Computed values

When Nb5B6 (Cmmm, orthorhombic) ((011) top surface, current along [100], single crystal, fully diffuse surfaces, setting with a < b) is calculated with r²SCAN + a Boltzmann size-effect model (remark: not checked against measurements; its bulk resistivity comes from a calculation that missed its lab check), the resistivity at 295 K for a film thickness of 5 nm is 22.3 micro-ohm cm, the resistivity at 295 K for a film thickness of 10 nm is 16.7 micro-ohm cm and the resistivity at 295 K for a film thickness of 20 nm is 13.7 micro-ohm cm. When Ta3B4 (Immm) ((110) top surface, current in that plane and perpendicular to [1-10], single crystal with fully diffuse surfaces) is calculated with r²SCAN + a Boltzmann size-effect model (remark: not checked against measurements; its bulk resistivity comes from a calculation that missed its lab check), the resistivity at 295 K for a film thickness of 5 nm is 22.3 micro-ohm cm, the resistivity at 295 K for a film thickness of 10 nm is 17.0 micro-ohm cm and the resistivity at 295 K for a film thickness of 20 nm is 14.1 micro-ohm cm.